First-principles data

compound	symmetry	theory	result	lab value
stannite Cu2ZnGeS4	I-42m	Boltzmann equation in r2SCAN	Wigner coherence term as a fraction of the total lattice thermal conductivity at 300 K (r2SCAN, Boltzmann transport) 1.77 %; lattice thermal conductivity anisotropy ratio κ_max/κ_min at 300 K (BTE, r2SCAN) 1.15; lattice contribution to the thermal conductivity along the least conducting axis at 300 K, calculated by solving the BTE with the r²SCAN functional 8.49 W/m·K; average relative linewidth ⟨Γ/ω⟩ at 300 K from the r2SCAN phonon Boltzmann equation 2.40 %; average lattice thermal conductivity at 300 K from the Boltzmann transport equation with r2SCAN 9.33 W/m·K	-
Cd3BeSe4	P-43m	Boltzmann equation in r2SCAN+rVV10	Wigner coherence term as a fraction of the total lattice thermal conductivity at 300 K (r2SCAN, Boltzmann transport) 2.48 %; lattice thermal conductivity anisotropy ratio κ_max/κ_min at 300 K (BTE, r2SCAN) 1.00; lattice contribution to the thermal conductivity along the least conducting axis at 300 K, calculated by solving the BTE with the r²SCAN functional 5.17 W/m·K; average relative linewidth ⟨Γ/ω⟩ at 300 K from the r2SCAN phonon Boltzmann equation 1.32 %; mean phonon thermal conductivity κ_ph at 300 K calculated using r2SCAN with van der Waals corrections 5.17 W/m·K	-
Ga4As3P	No. 215	Boltzmann equation in r2SCAN	Wigner coherence term as a fraction of the total lattice thermal conductivity at 300 K (r2SCAN, Boltzmann transport) 0.99 %; lattice thermal conductivity anisotropy ratio κ_max/κ_min at 300 K (BTE, r2SCAN) 1.00; lattice contribution to the thermal conductivity along the least conducting axis at 300 K, calculated by solving the BTE with the r²SCAN functional 38.24 W/m·K; average relative linewidth ⟨Γ/ω⟩ at 300 K from the r2SCAN phonon Boltzmann equation 0.56 %; average lattice thermal conductivity at 300 K from the Boltzmann transport equation with r2SCAN 38.24 W/m·K	-
CsAg3Hg2SnAs4Te2Se10	No. 5	Boltzmann equation in r2SCAN+rVV10	Wigner coherence term as a fraction of the total lattice thermal conductivity at 300 K (r2SCAN, Boltzmann transport) 60.00 %; lattice thermal conductivity anisotropy ratio κ_max/κ_min at 300 K (BTE, r2SCAN) 1.25; lattice contribution to the thermal conductivity along the least conducting axis at 300 K, calculated by solving the BTE with the r²SCAN functional 0.20 W/m·K; average relative linewidth ⟨Γ/ω⟩ at 300 K from the r2SCAN phonon Boltzmann equation 6.40 %; mean phonon thermal conductivity κ_ph at 300 K calculated using r2SCAN with van der Waals corrections 0.22 W/m·K	-
La2Be2SiO7	No. 15	Boltzmann equation in r2SCAN	Wigner coherence term as a fraction of the total lattice thermal conductivity at 300 K (r2SCAN, Boltzmann transport) 8.67 %; lattice thermal conductivity anisotropy ratio κ_max/κ_min at 300 K (BTE, r2SCAN) 1.14; smallest principal value of the lattice thermal conductivity tensor at 300 K calculated with the r²SCAN functional 6.20 W/m·K; average relative linewidth ⟨Γ/ω⟩ at 300 K from the r2SCAN phonon Boltzmann equation 1.85 %; average lattice thermal conductivity at 300 K from the Boltzmann transport equation with r2SCAN 6.60 W/m·K	-
thulium copper zinc sulfide (TmCuZnS3)	No. 2	Boltzmann equation in r2SCAN+rVV10	Wigner coherence term as a fraction of the total lattice thermal conductivity at 300 K (r2SCAN, Boltzmann transport) 12.26 %; lattice thermal conductivity anisotropy ratio κ_max/κ_min at 300 K (BTE, r2SCAN) 1.24; lattice contribution to the thermal conductivity along the least conducting axis at 300 K, calculated by solving the BTE with the r²SCAN functional 1.33 W/m·K; average relative linewidth ⟨Γ/ω⟩ at 300 K from the r2SCAN phonon Boltzmann equation 4.71 %; mean phonon thermal conductivity κ_ph at 300 K calculated using r2SCAN with van der Waals corrections 1.5 W/m·K	-
cesium lithium hafnium oxide (Cs2Li2HfO4)	No. 64	Boltzmann equation in r2SCAN	Wigner coherence term as a fraction of the total lattice thermal conductivity at 300 K (r2SCAN, Boltzmann transport) 47.00 %; lattice thermal conductivity anisotropy ratio κ_max/κ_min at 300 K (BTE, r2SCAN) 1.37; lattice contribution to the thermal conductivity along the least conducting axis at 300 K, calculated by solving the BTE with the r²SCAN functional 0.59 W/m·K; average relative linewidth ⟨Γ/ω⟩ at 300 K from the r2SCAN phonon Boltzmann equation 6.60 %; avg. lattice thermal conductivity (LTC) at 300 K with the r2SCAN meta-GGA 0.67 W/m·K	-
yttrium scandium oxide (Y3ScO6)	No. 206	Boltzmann equation in r2SCAN	Wigner coherence term as a fraction of the total lattice thermal conductivity at 300 K (r2SCAN, Boltzmann transport) 8.40 %; lattice thermal conductivity anisotropy ratio κ_max/κ_min at 300 K (BTE, r2SCAN) 1.00; lattice contribution to the thermal conductivity along the least conducting axis at 300 K, calculated by solving the BTE with the r²SCAN functional 8.88 W/m·K; average relative linewidth ⟨Γ/ω⟩ at 300 K from the r2SCAN phonon Boltzmann equation 1.71 %; average lattice thermal conductivity at 300 K from the Boltzmann transport equation with r2SCAN 8.88 W/m·K; average lattice thermal conductivity at 300 K for a grain size of 20 nm (r2SCAN) 3.1 W/m·K	-
copper beryllium gallium selenide (CuBe2GaSe4)	No. 121	Boltzmann equation in r2SCAN	Wigner coherence term as a fraction of the total lattice thermal conductivity at 300 K (r2SCAN, Boltzmann transport) 0.66 %; lattice thermal conductivity anisotropy ratio κ_max/κ_min at 300 K (BTE, r2SCAN) 1.17; lattice contribution to the thermal conductivity along the least conducting axis at 300 K, calculated by solving the BTE with the r²SCAN functional 15.25 W/m·K; mode-averaged phonon linewidth normalized by frequency at 300 K with the r2SCAN meta-GGA 0.9 %; avg. lattice thermal conductivity (LTC) at 300 K with the r2SCAN meta-GGA 16.96 W/m·K	-
silver indium aluminum telluride (Ag2InAlTe4)	No. 82	Boltzmann equation in r2SCAN+rVV10	Wigner coherence term as a fraction of the total lattice thermal conductivity at 300 K (r2SCAN, Boltzmann transport) 5.28 %; lattice thermal conductivity anisotropy ratio κ_max/κ_min at 300 K (BTE, r2SCAN) 1.08; lattice contribution to the thermal conductivity along the least conducting axis at 300 K, calculated by solving the BTE with the r²SCAN functional 1.38 W/m·K; average relative linewidth ⟨Γ/ω⟩ at 300 K from the r2SCAN phonon Boltzmann equation 3.78 %; average lattice thermal conductivity at 300 K from the Boltzmann transport equation with r2SCAN 1.45 W/m·K	-
MnGeO4	No. 47	Boltzmann equation in r2SCAN	Wigner coherence term as a fraction of the total lattice thermal conductivity at 300 K (r2SCAN, Boltzmann transport) 1.16 %; average relative linewidth ⟨Γ/ω⟩ at 300 K from the r2SCAN phonon Boltzmann equation 0.78 %	-
X2-Lu2SiO5	C2/c	Boltzmann equation in r2SCAN	Wigner coherence term as a fraction of the total lattice thermal conductivity at 300 K (r2SCAN, Boltzmann transport) 10.96 %; lattice thermal conductivity anisotropy ratio κ_max/κ_min at 300 K (BTE, r2SCAN) 1.16; smallest principal value of the lattice thermal conductivity tensor at 300 K calculated with the r²SCAN functional 3.20 W/m·K; average relative linewidth ⟨Γ/ω⟩ at 300 K from the r2SCAN phonon Boltzmann equation 1.83 %; average lattice thermal conductivity at 300 K from the Boltzmann transport equation with r2SCAN 3.53 W/m·K	thermal conductivity = 4.9 W/(m K) (monoclinic, single crystal, 303 K, undoped)
rock-salt InN	Fm-3m	Boltzmann equation in r2SCAN	Wigner coherence term as a fraction of the total lattice thermal conductivity at 300 K (r2SCAN, Boltzmann transport) 1.94 %; lattice thermal conductivity anisotropy ratio κ_max/κ_min at 300 K (BTE, r2SCAN) 1.00; lattice contribution to the thermal conductivity along the least conducting axis at 300 K, calculated by solving the BTE with the r²SCAN functional 14.48 W/m·K; mode-averaged phonon linewidth normalized by frequency at 300 K with the r2SCAN meta-GGA 4.6 %; average lattice thermal conductivity at 300 K from the Boltzmann transport equation with r2SCAN 14.48 W/m·K	InN (P63mc): thermal conductivity = 1.2 W/(cm K)
In3AsS3	No. 8	Boltzmann equation in r2SCAN+rVV10	Wigner coherence term as a fraction of the total lattice thermal conductivity at 300 K (r2SCAN, Boltzmann transport) 3.05 %; lattice thermal conductivity anisotropy ratio κ_max/κ_min at 300 K (BTE, r2SCAN) 2.96; lattice contribution to the thermal conductivity along the least conducting axis at 300 K, calculated by solving the BTE with the r²SCAN functional 1.28 W/m·K; average relative linewidth ⟨Γ/ω⟩ at 300 K from the r2SCAN phonon Boltzmann equation 2.41 %; average lattice thermal conductivity at 300 K from the Boltzmann transport equation with r2SCAN 2.49 W/m·K; r²SCAN+rVV10 κ_l,avg at T = 300 K and grain size d = 50 nm 1.5 W/m·K	-
CuBe2BS4	No. 31	Boltzmann equation in r2SCAN+rVV10	Wigner coherence term as a fraction of the total lattice thermal conductivity at 300 K (r2SCAN, Boltzmann transport) 1.12 %; lattice thermal conductivity anisotropy ratio κ_max/κ_min at 300 K (BTE, r2SCAN) 1.21; lattice contribution to the thermal conductivity along the least conducting axis at 300 K, calculated by solving the BTE with the r²SCAN functional 17.40 W/m·K; average relative linewidth ⟨Γ/ω⟩ at 300 K from the r2SCAN phonon Boltzmann equation 0.78 %; mean phonon thermal conductivity κ_ph at 300 K calculated using r2SCAN with van der Waals corrections 19.0 W/m·K	-
strontium calcium oxide (SrCa2O3)	No. 164	Boltzmann equation in r2SCAN	Wigner coherence term as a fraction of the total lattice thermal conductivity at 300 K (r2SCAN, Boltzmann transport) 2.78 %; lattice thermal conductivity anisotropy ratio κ_max/κ_min at 300 K (BTE, r2SCAN) 1.15; lattice contribution to the thermal conductivity along the least conducting axis at 300 K, calculated by solving the BTE with the r²SCAN functional 8.27 W/m·K; average relative linewidth ⟨Γ/ω⟩ at 300 K from the r2SCAN phonon Boltzmann equation 2.12 %; average lattice thermal conductivity at 300 K from the Boltzmann transport equation with r2SCAN 9.10 W/m·K; average lattice thermal conductivity at 300 K for a grain size of 20 nm (r2SCAN) 4.1 W/m·K	-
Re2SeS3	No. 2	Boltzmann equation in r2SCAN+rVV10	Wigner coherence term as a fraction of the total lattice thermal conductivity at 300 K (r2SCAN, Boltzmann transport) 0.00 %; mean fractional phonon linewidth ⟨Γ/ω⟩ at T = 300 K from vdW-corrected r²SCAN 0.3 %; average lattice thermal conductivity at 300 K from the Boltzmann transport equation with r2SCAN 34.85 W/m·K	-
InSiSe3	No. 162	Boltzmann equation in r2SCAN+rVV10	Wigner coherence term as a fraction of the total lattice thermal conductivity at 300 K (r2SCAN, Boltzmann transport) 3.58 %; maximum-to-minimum directional phonon thermal conductivity ratio at 300 K from vdW-corrected r²SCAN 2.8; lattice contribution to the thermal conductivity along the least conducting axis at 300 K, calculated by solving the BTE with the r²SCAN functional 1.54 W/m·K; mean fractional phonon linewidth ⟨Γ/ω⟩ at T = 300 K from vdW-corrected r²SCAN 1.8 %; average lattice thermal conductivity at 300 K from the Boltzmann transport equation with r2SCAN 3.35 W/m·K	-
lanthanum copper tungsten oxide (LaCuW2O8)	No. 2	Boltzmann equation in r2SCAN	Wigner coherence term as a fraction of the total lattice thermal conductivity at 300 K (r2SCAN, Boltzmann transport) 18.45 %; lattice thermal conductivity anisotropy ratio κ_max/κ_min at 300 K (BTE, r2SCAN) 1.32; lattice contribution to the thermal conductivity along the least conducting axis at 300 K, calculated by solving the BTE with the r²SCAN functional 1.49 W/m·K; average relative linewidth ⟨Γ/ω⟩ at 300 K from the r2SCAN phonon Boltzmann equation 4.03 %; average lattice thermal conductivity at 300 K from the Boltzmann transport equation with r2SCAN 1.74 W/m·K	-
BiO2 (dibismuth tetroxide)	No. 15	Boltzmann equation in r2SCAN	Wigner coherence term as a fraction of the total lattice thermal conductivity at 300 K (r2SCAN, Boltzmann transport) 5.76 %; lattice thermal conductivity anisotropy ratio κ_max/κ_min at 300 K (BTE, r2SCAN) 1.84; lattice contribution to the thermal conductivity along the least conducting axis at 300 K, calculated by solving the BTE with the r²SCAN functional 3.42 W/m·K; average relative linewidth ⟨Γ/ω⟩ at 300 K from the r2SCAN phonon Boltzmann equation 2.17 %; average lattice thermal conductivity at 300 K from the Boltzmann transport equation with r2SCAN 4.59 W/m·K	-
wurtzite-derived magnesium germanium nitride	-	Boltzmann equation in r2SCAN	Wigner coherence term as a fraction of the total lattice thermal conductivity at 300 K (r2SCAN, Boltzmann transport) 0.40 %; lattice thermal conductivity anisotropy ratio κ_max/κ_min at 300 K (BTE, r2SCAN) 1.08; smallest principal value of the lattice thermal conductivity tensor at 300 K calculated with the r²SCAN functional 62.0 W/m·K; average relative linewidth ⟨Γ/ω⟩ at 300 K from the r2SCAN phonon Boltzmann equation 0.41 %; average lattice thermal conductivity at 300 K from the Boltzmann transport equation with r2SCAN 65.40 W/m·K	-
titanium tin oxide (Ti3Sn7O20)	No. 65	Boltzmann equation in r2SCAN	Wigner coherence term as a fraction of the total lattice thermal conductivity at 300 K (r2SCAN, Boltzmann transport) 5.15 %; κ_L,max/κ_L,min (r2SCAN, 300 K) 1.3; smallest principal value of the lattice thermal conductivity tensor at 300 K calculated with the r²SCAN functional 14.57 W/m·K; mode-averaged phonon linewidth normalized by frequency at 300 K with the r2SCAN meta-GGA 1.5 %; average lattice thermal conductivity at 300 K from the Boltzmann transport equation with r2SCAN 16.18 W/m·K	-
Pb4AsP3	No. 148	Boltzmann equation in r2SCAN+rVV10	Wigner coherence term as a fraction of the total lattice thermal conductivity at 300 K (r2SCAN, Boltzmann transport) 2.35 %; lattice thermal conductivity anisotropy ratio κ_max/κ_min at 300 K (BTE, r2SCAN) 1.20; lattice contribution to the thermal conductivity along the least conducting axis at 300 K, calculated by solving the BTE with the r²SCAN functional 1.53 W/m·K; average relative linewidth ⟨Γ/ω⟩ at 300 K from the r2SCAN phonon Boltzmann equation 1.16 %; average lattice thermal conductivity at 300 K from the Boltzmann transport equation with r2SCAN 1.74 W/m·K	-
vanadium chromium manganese silicide (V2CrMnSi)	No. 8	Boltzmann equation in r2SCAN	Wigner coherence term as a fraction of the total lattice thermal conductivity at 300 K (r2SCAN, Boltzmann transport) 0.00 %; average relative linewidth ⟨Γ/ω⟩ at 300 K from the r2SCAN phonon Boltzmann equation 0.20 %	-
α-titanium nitride bromide	No. 59	Boltzmann equation in r2SCAN+rVV10	Wigner coherence term as a fraction of the total lattice thermal conductivity at 300 K (r2SCAN, Boltzmann transport) 2.00 %; lattice thermal conductivity anisotropy ratio κ_max/κ_min at 300 K (BTE, r2SCAN) 14.53; lattice contribution to the thermal conductivity along the least conducting axis at 300 K, calculated by solving the BTE with the r²SCAN functional 1.21 W/m·K; average relative linewidth ⟨Γ/ω⟩ at 300 K from the r2SCAN phonon Boltzmann equation 2.00 %; mean phonon thermal conductivity κ_ph at 300 K calculated using r2SCAN with van der Waals corrections 10.08 W/m·K	-
MgSi10C10	No. 160	Boltzmann equation in r2SCAN	Wigner coherence term as a fraction of the total lattice thermal conductivity at 300 K (r2SCAN, Boltzmann transport) 0.23 %; κ_L,max/κ_L,min (r2SCAN, 300 K) 2.7; smallest principal value of the lattice thermal conductivity tensor at 300 K calculated with the r²SCAN functional 50.55 W/m·K; mode-averaged phonon linewidth normalized by frequency at 300 K with the r2SCAN meta-GGA 0.2 %; average lattice thermal conductivity at 300 K from the Boltzmann transport equation with r2SCAN 109.25 W/m·K	-
beryllium tungsten oxide (BeW6O12)	No. 148	Boltzmann equation in r2SCAN	Wigner coherence term as a fraction of the total lattice thermal conductivity at 300 K (r2SCAN, Boltzmann transport) 2.23 %; lattice thermal conductivity anisotropy ratio κ_max/κ_min at 300 K (BTE, r2SCAN) 1.11; lattice contribution to the thermal conductivity along the least conducting axis at 300 K, calculated by solving the BTE with the r²SCAN functional 15.75 W/m·K; average relative linewidth ⟨Γ/ω⟩ at 300 K from the r2SCAN phonon Boltzmann equation 0.97 %; avg. lattice thermal conductivity (LTC) at 300 K with the r2SCAN meta-GGA 16.3 W/m·K	-
BeScAlTiO6	P21/c	Boltzmann equation in r2SCAN	Wigner coherence term as a fraction of the total lattice thermal conductivity at 300 K (r2SCAN, Boltzmann transport) 10.60 %; lattice thermal conductivity anisotropy ratio κ_max/κ_min at 300 K (BTE, r2SCAN) 1.20; lattice contribution to the thermal conductivity along the least conducting axis at 300 K, calculated by solving the BTE with the r²SCAN functional 7.23 W/m·K; average relative linewidth ⟨Γ/ω⟩ at 300 K from the r2SCAN phonon Boltzmann equation 1.66 %; avg. lattice thermal conductivity (LTC) at 300 K with the r2SCAN meta-GGA 7.9 W/m·K	-
MgAl2SiN4	No. 121	Boltzmann equation in r2SCAN	Wigner coherence term as a fraction of the total lattice thermal conductivity at 300 K (r2SCAN, Boltzmann transport) 0.15 %; lattice thermal conductivity anisotropy ratio κ_max/κ_min at 300 K (BTE, r2SCAN) 1.06; lattice contribution to the thermal conductivity along the least conducting axis at 300 K, calculated by solving the BTE with the r²SCAN functional 118.72 W/m·K; mode-averaged phonon linewidth normalized by frequency at 300 K with the r2SCAN meta-GGA 0.2 %; average lattice thermal conductivity at 300 K from the Boltzmann transport equation with r2SCAN 123.28 W/m·K	-
AcCdPO	No. 166	Boltzmann equation in r2SCAN	Wigner coherence term as a fraction of the total lattice thermal conductivity at 300 K (r2SCAN, Boltzmann transport) 2.00 %; κ_L,max/κ_L,min (r2SCAN, 300 K) 1.6; smallest principal value of the lattice thermal conductivity tensor at 300 K calculated with the r²SCAN functional 4.28 W/m·K; mode-averaged phonon linewidth normalized by frequency at 300 K with the r2SCAN meta-GGA 1.9 %; average lattice thermal conductivity at 300 K from the Boltzmann transport equation with r2SCAN 6.04 W/m·K	-
rutile SnO2	P42/mnm	Boltzmann equation in r2SCAN	Wigner coherence term as a fraction of the total lattice thermal conductivity at 300 K (r2SCAN, Boltzmann transport) 0.33 %; lattice thermal conductivity anisotropy ratio κ_max/κ_min at 300 K (BTE, r2SCAN) 1.53; lattice contribution to the thermal conductivity along the least conducting axis at 300 K, calculated by solving the BTE with the r²SCAN functional 39.24 W/m·K; average relative linewidth ⟨Γ/ω⟩ at 300 K from the r2SCAN phonon Boltzmann equation 0.67 %; average lattice thermal conductivity at 300 K from the Boltzmann transport equation with r2SCAN 46.13 W/m·K	thermal conductivity = 31.1 W/(m K) (ceramic, 315 K, 98 wt% SnO2, bulk density 6.5 g/cm3)
CaHf(BO3)2	No. 148	Boltzmann equation in r2SCAN	Wigner coherence term as a fraction of the total lattice thermal conductivity at 300 K (r2SCAN, Boltzmann transport) 3.53 %; lattice thermal conductivity anisotropy ratio κ_max/κ_min at 300 K (BTE, r2SCAN) 1.66; lattice contribution to the thermal conductivity along the least conducting axis at 300 K, calculated by solving the BTE with the r²SCAN functional 4.69 W/m·K; average relative linewidth ⟨Γ/ω⟩ at 300 K from the r2SCAN phonon Boltzmann equation 1.60 %; avg. lattice thermal conductivity (LTC) at 300 K with the r2SCAN meta-GGA 6.74 W/m·K	-